Calculated properties

Ca2 O4 V1 (Pbam, #55) was studied in GW (G0W0 from r2SCAN), where its distance between the two spins' conduction bottoms equals 0.51 eV.
Within GW (G0W0 from r2SCAN), F2 Ni1 O6 S2 (P-3, #147) is found to have a distance between the two spins' conduction bottoms of 1.64 eV.
Within GW (G0W0 from r2SCAN), Ca1 F6 Ni2 (P-31m, #162) is found to have a distance between the two spins' conduction bottoms of 0.03 eV and a quasiparticle weight at conduction bottom of 0.76.